Within AM05, a two-dimensional (2D) nanosheet of ordered CuSe$_{0.5}$Te$_{0.5}$ is found to have a computed band gap of 0.0 eV.

double perovskite Ba2MgWO6 (Fm-3m) (-1.6% biaxial strain in the (001) plane) was studied in optB88-vdW, where its energy relative to the unstrained structure equals 5.357 meV/atom and its average in-plane stress (tensile positive) equals -4.130 GPa.

Mg3TiNi2 (Fd-3m) was studied in PBE, where its net spin moment equals 0.0 μ_B/atom.

WS$_{2}$ (tungsten sulfide) (P6$_{3}$/mmc, No. 194) ((0001) plane strained biaxially by +4.5%) was studied in PBE+D3(BJ), where its lowest optical phonon frequency at Γ (imaginary shown as negative) equals 24.71 cm^-1 and its ⟨ε$_{∞}$⟩ equals 12.39. As measured, unstrained WS2 (3R, R3m) has an electronic permittivity of 6.8 (along c, 77 K, derived from reflectance at 0.83 um, liquid-nitrogen temperature).

TaSi (tantalum silicide) (I4$_{1}$md, No. 109) was studied in PET-MAD-S 1.6 (machine-learned potential), where its single-crystal elastic constant C44 equals 112.9 GPa, its ν (Hill average) equals 0.251, its aggregate compressional wave velocity V$_{P}$ equals 5.383 km s⁻¹, its isotropic aggregate V$_{S}$ equals 3.106 km s⁻¹ and its elastic-constant Debye temperature T$_{D}$ equals 400.4 K.

Within PET-OMat-S (machine-learned potential), MoSiC$_{2}$ (P6$_{3}$mc, No. 186) is found to have a G$_{H}$ of 74.58 GPa, a Young's modulus (Voigt–Reuss–Hill average) of 198.9 GPa, a single-crystal elastic constant C11 of 299.6 GPa, a single-crystal elastic constant C12 of 162.8 GPa, a single-crystal elastic constant C13 of 114.1 GPa and a single-crystal elastic constant C33 of 415.1 GPa.

AgLaNCl (R3m, No. 160) ((0001) plane strained biaxially by +3%) was studied in LDA, where its computed band gap equals 1.6 eV.

Within r2SCAN+SOC, AlB$_{7}$N$_{8}$ (P-6m2, No. 187) is found to have a computed band gap of 3.0 eV.

Within r2SCAN, TaNbWC$_{3}$ (tantalum niobium tungsten carbide) (P3m1, No. 156) (under uniaxial strain of -0.75% in the [0001] direction) is found to have a mean transverse strain ε$_{trans}$ of 0.227 %.

SrPbTi2S6 (P4/mmm) was studied in LDA, where its DOS near E$_{F}$ (about ±0.2 eV) equals 0.303 states/eV per atom.

Within GFN1-xTB (tight binding), Si$_{8}$CGe$_{7}$ (Amm2, No. 38) (under uniaxial strain of +2% in the [100] direction, other dimensions fixed) (remark: doubtful: the gap is so narrow that the bands may be crossed or inverted) is found to have a computed band gap of 0.1 eV.

ordered ZnS$_{0.5}$Se$_{0.5}$ (P-4m2, No. 115) was studied in HSE06, where its computed band gap equals 2.3 eV.

Pb$_{2}$ZrTiO$_{6}$ (lead zirconium titanium oxide) (P4mm, No. 99) ((100) plane strained biaxially by -1%) was studied in PBEsol, where its hole effective mass (harmonic mean over directions) equals 0.514 m_e, its energy relative to the unstrained structure equals 2.066 meV/atom and its average in-plane stress (tensile positive) equals -2.197 GPa.

Within PBE, TiSiO$_{4}$ (F-43m, No. 216) (under +2.4% shear between [110] and [001]) (remark: without LO-TO splitting) is found to have a highest optical phonon frequency at Γ of 1052 cm^-1.

Mo₂SSeTe₂ (P3m1) (+0.75% equibiaxial strain in (0001)) was studied in HSE06@PBE (remark: doubtful: the step to a band edge, which was taken from another method's bands, may not hold here), where its computed E$_{g}$ (direct) equals 0.896 eV.

Ge (P43212) was studied in MACE-MPA-0 (machine-learned potential), where its bulk modulus B$_{0}$ equals 64 GPa. Measurements on Ge (P43212) find a bulk modulus of 76 GPa (Ge-III, st12, pressure derivative fixed at 5, compression).